{"compound": "TaCoGe", "space_group": "P6₃mc", "method": "DFT (r2SCAN)", "formation energy [eV/atom]": -0.3}